Simulation summary

Within r²SCAN, tetragonal Na3O4U (No. 139) is found to have a maximum local spin moment of 0.817 μ_B.
tetragonal CoNNi2Pd (No. 123) was studied in HSE12s, where its maximum local spin moment equals 2.636 μ_B.
monoclinic CrLa2MoO8 (No. 5) was studied in AM05, where its maximum local spin moment equals 1.609 μ_B.
monoclinic MgTe4V2 (No. 12) was studied in PBEsol+SOC, where its maximum local spin moment equals 2.002 μ_B and its largest magnitude of the atomic orbital moment μL equals 0.009 μ_B.